Computed values

melt-quenched amorphous InGaZnO₄ (quench rate 270 K/ps), O atom (bonded to 1 In and 2 Ga; 3.44 Å from the defect) at interstitial H (charge -1; as a hydroxyl; nearest metals Ga at 2.5 Å, Ga at 2.6 Å, Zn at 2.6 Å, In at 2.7 Å and Ga at 2.8 Å)
functional: r2SCAN
remark: such values missed their lab check; a learned potential made the glass; it may ionize in a larger cell; metals trap two of the electrons, and in HSE06 such forms are almost never as stable as charge +1; includes a lasting rearrangement of the glass
¹⁷O quadrupole coupling C_Q (eQV_zz/h): 4.58 MHz
asymmetry parameter of the nuclear quadrupole interaction: 0.55